Calculated properties

| formula | symmetry | system | functional | remark | result |
|---|---|---|---|---|---|
| an extra Na atom in amorphous MoN | - | relaxed from the largest voids, mean over sites | DFT-r2SCAN | a learned potential made the glass | Bader charge of Na (at rest) 0.83 e; Bader volume of Na (at rest) 6.8 Å³; magnetic moment of Na (at rest) 0 μB; distance from Na to its nearest atom (at rest) 2.21 Å |
| an extra Na atom in amorphous Ru80P20 | - | relaxed from the largest voids, mean over sites | DFT-r2SCAN | a learned potential made the glass | Bader charge of Na (at rest) 0.76 e; Bader volume of Na (at rest) 6.5 Å³; magnetic moment of Na (at rest) 0 μB; distance from Na to its nearest atom (at rest) 2.57 Å |
| Na-for-Ta substitution in amorphous Ni<sub>50</sub>Ta<sub>50</sub> | - | avg. over sites | DFT-r2SCAN | a learned potential made the glass | Bader charge of Na 0.71 e; Bader volume of Na 6.6 Å³; magnetic moment of Na 0 μB; distance from Na to its nearest atom 2.50 Å |
| Ru2Al3 | I4/mmm | Na migration by the vacancy mechanism, on Ru's site, paired with a vacancy of Ru | DFT-r2SCAN | - | Bader charge of Na (at the transition state) 0.73 e; magnetic moment of Na (at the transition state) 0 μB; relaxation volume (at the transition state) 13.0 Å³; shortest Na-Al distance (at the transition state) 2.65 Å; shortest Na-Ru distance (at the transition state) 2.99 Å |
| CaF2 | Fm-3m | Na on Ca's site next to Y on Ca's site, charge 0, atom: Na with 8 F at 2.37 to 2.52 Å, part of the defect | DFT-r2SCAN | - | Bader charge of Na (ground state) 0.91 e |
| an extra Na atom in amorphous WSi2 | - | relaxed from the largest voids, mean over sites | DFT-r2SCAN | a learned potential made the glass | Bader charge of Na (at rest) 0.78 e; Bader volume of Na (at rest) 7.1 Å³; magnetic moment of Na (at rest) 0 μB; distance from Na to its nearest atom (at rest) 2.64 Å |
| tungsten semicarbide (W<sub>2</sub>C) | P-31m | Na<sub>i</sub> | DFT-r2SCAN | - | Bader charge of Na 0.70 e; magnetic moment of Na 0 μB; relaxation volume 12.8 Å³; shortest Na-C distance 2.31 Å; shortest Na-W distance 2.43 Å |
| TaC | Fm-3m | interstitial Na | DFT-r2SCAN | - | Bader charge of Na 0.68 e; magnetic moment of Na 0 μB; relaxation volume 17.9 Å³; shortest Na-C distance 2.06 Å; shortest Na-Ta distance 2.30 Å |